compound  symmetry  case  theory  computed Eg (direct) [eV]
C6H2Cl2O4  P21/c  (001)-plane biaxial strain: +2%  rVV10  0.979